DFT results

Q: What does r2SCAN+rVV10 give for TiCl4 adsorbed on a full inhibitor layer of acetylacetone (enol) (bound by Hacac + NH2* → C5H7O2* + NH3; 3.4 per nm²), less one molecule per cell, on a-Si3N4 with 4.3 NH2/nm² and 4.3 NH/nm² (simulation cell cross-section 1.16 nm²) (remark: one patch of a glass that a learned potential made; the slab has a lower form)?
A: The d_min(Ti_molecule–O_inhibitor) is 2.02 Å, the z-position of the precursor Ti relative to the top heavy atom of the undisturbed layer is 1.4 Å and the net Bader charge on the adsorbed molecule is -0.14 e.